Crystal, Symmetry, Case, Theory, Surface energy σ [J/m^2]
monoclinic Ti2NiTe4, "C2/m, No. 12", (001) face, r²SCAN, 0.21